We ran optB88-vdW//rev-vdW-DF2 on the reaction N2H4* → NH2NH* + H* on Ru(10-15) precovered with 1.8 acac per nm² (1.69 nm² cell, acac: acetylacetonate) (remark: the same calculation in rev-vdW-DF2 missed its lab check on clean surfaces' barriers; any barrier to entering the layer is left out) and found that its ETS − E(gas-phase reactant) is -1.51 eV.

When the reaction Mo((CH3)3CN)2Cl2* → Mo(CH3C(CH2)(CH3)N)((CH3)3CN)Cl2* + H* on Mo(110) precovered with 9.1 CO per nm² (simulation cell of 1.75 nm² in the surface plane) is calculated with r2SCAN+rVV10//rev-vdW-DF2 (remark: the same calculation in rev-vdW-DF2 missed its lab check on clean surfaces' barriers; the surface itself rearranges; the layer rearranges into a higher form than its reference, and a lower one may exist; any barrier to entering the layer is left out), the ETS − E(gas-phase reactant) is -2.19 eV.

When the reaction Rh(Me-amd)(CO)2* → Rh(Me-amd)(CO)* + CO* on Rh(111) precovered with 10.2 H per nm² (1.57 nm² cell, Me-amd: N,N'-dimethylacetamidinate) is calculated with RPBE//rev-vdW-DF2, the ETS − E(gas-phase reactant) is -0.48 eV and the TS energy shift, covered minus clean surface, gas-referenced is 0.10 eV.

We ran r2SCAN+rVV10//rev-vdW-DF2 on the reaction Ru(chd)(CO)3* → Ru(CO)3* + chd* on Al-terminated RuAl(100) precovered with 22.3 Ru per nm² (1.61 nm² cell, chd: 1,3-cyclohexadiene) (remark: the same calculation in rev-vdW-DF2 missed its lab check on clean surfaces' barriers; the barrier may be too high, as the path starts above the reactants' lowest state; may include the slab's own magnetism; the program warned about an electronic state; the search may have missed a lower arrangement of the layer) and found that its ETS − E(gas-phase reactant) is -5.09 eV.